r2SCAN predicts that MnAgAu6 (Amm2) has a shortest Au–Au bond length of 2.85 angstrom, a dNN(Ag–Au) of 2.88 angstrom and a dNN(Mn–Au) of 2.88 angstrom.

r2SCAN+rVV10 predicts that Na2UPu2Se6 (C2/m, #12) has a dNN(U–Se) of 2.84 angstrom, a dNN(Pu–Se) of 2.90 angstrom and a dNN(Na–Se) of 3.01 angstrom.